Task: estimate the r2SCAN result for a Ti_Ta center (8-fold site) in TaMo (I4/mmm, tetragonal) (1 in 16).
Answer: N(E) within ~0.4 eV of EF 0.686 states/eV per atom

Task: estimate the HSE12s result for a (100) film of V2MnPd8 (about 13 Å thick (on the ordered crystal's own axes), with Au for the outermost Pd) (remark: doubtful).
Answer: work function φ 3.96 eV

Q: What does PBEsol give for As substituting for P in BaCu2P4 (Fddd) (1 in 24)?
A: The ΔE_sub is 0.35 eV.

Q: What does HSE06 give for Ag2CdSiS2Te2 (Fmm2)?
A: The mean atomic volume is 26.9 A^3/atom.

Task: estimate the r2SCAN+SOC result for Pd2AgSn (Fm-3m).
Answer: E_f -0.38 eV atom⁻¹

Q: What does r2SCAN+D3(BJ) give for a two-dimensional (2D) nanosheet of AuGaTe2 (Ibam, orthorhombic) (2 layers)?
A: The mean nearest-neighbor separation is 2.605 angstrom, the out-of-plane distance between the outermost atoms is 7.890 angstrom and the average interlayer distance d is 4.891 angstrom.

Task: estimate the HSE06+D3(BJ) result for a P_As center (site 1 of 3) in ScAs3S6 (P2_1/m, monoclinic) (1 in 12) (remark: doubtful: it includes the strain energy of another functional's geometry).
Answer: ΔE_sub 0.10 eV

Q: What does r2SCAN give for Bi substituting for Si (site 1 of 2) in two-layer pseudowollastonite (CaSiO3) (C2/c) (1 in 6)?
A: The unit cell dimension a is 11.85 angstrom, the unit cell dimension b is 6.803 angstrom, the c-axis lattice parameter is 10.87 angstrom, the average distance from the dopant site to its 4 nearest neighbors is 2.076 angstrom and the lattice volume change on a per-atom basis is 3.576 %.